DFT results

Formula	System	Functional	Remark	Result
fluorinated monoclinic HfO2(-111), with 18.3 F per nm²	one impact of a neutral 25 eV Ar atom, incident at 75° from the normal, on a line that passes 0.66 Å from F 1.8 Å above the top and 1.29 Å from F 1.0 Å above the top, slab at 0 K, depths below the host's highest atom, negative above it	r2SCAN molecular dynamics	one trajectory, not a mean	depth of the projectile (at 36.7 fs) -3.72 Å; depth of the projectile (at 42.7 fs) -3.59 Å; depth of the projectile (at 60.5 fs) -3.21 Å; depth of the projectile (at 75 fs) -3.02 Å; depth of the projectile (at 102.9 fs) -3.69 Å; depth of the projectile (at 125.6 fs) -4.34 Å
Si(111), with one H on each top Si atom, after 5.2 exchanges per nm² of H for Cl	one impact of a neutral 25 eV Ar atom, incident along the normal, on a line that passes 1.16 Å from Cl 2.0 Å above the top and 1.16 Å from Si 0.1 Å below the top, slab at 0 K, depths below the host's highest atom, negative above it	r2SCAN molecular dynamics	one trajectory, not a mean	depth of the projectile (at 1.2 fs) -5.49 Å; depth of the projectile (at 7.1 fs) -4.84 Å; depth of the projectile (at 13 fs) -4.20 Å; depth of the projectile (at 19 fs) -3.57 Å; depth of the projectile (at 24.1 fs) -3.11 Å; depth of the projectile (at 26.8 fs) -2.90 Å
GaN(0001) with three Cl for every four top Ga atoms	one impact of a neutral 15 eV Ar atom, θ_i = 0°, aim point 0.1 Å off the centre of the largest gap between the top atoms, impact parameters 0.89 Å to Ga (0.1 Å below the top) and 0.96 Å to N (0.7 Å below the top), T = 0 K, depth zero at the host's topmost atom and positive inward	r2SCAN molecular dynamics	one trajectory, not a mean	depth of the projectile (at 1.3 fs) -4.79 Å; depth of the projectile (at 8.9 fs) -4.14 Å; depth of the projectile (at 16.6 fs) -3.49 Å; depth of the projectile (at 24.7 fs) -2.85 Å; depth of the projectile (at 33.5 fs) -2.21 Å; depth of the projectile (at 43.6 fs) -1.58 Å
bare amorphous InGaZnO4	one impact of a neutral 35 eV Ar atom, incidence along the surface normal, impact parameter 0.86 Å with respect to O at 2.0 Å depth and 1.02 Å with respect to Zn at 2.0 Å depth, surface temperature 0 K, depth counted downward from the top host atom	r2SCAN molecular dynamics	one trajectory, not a mean; a learned potential made the glass	depth of the projectile (at 34.2 fs) 1.33 Å; depth of the projectile (at 54.8 fs) 1.19 Å; depth of the projectile (at 112 fs) 0.26 Å; depth of the projectile (at 144.1 fs) -0.30 Å; depth of the projectile (at 174.1 fs) -0.85 Å; depth of the projectile (at 232.9 fs) -1.93 Å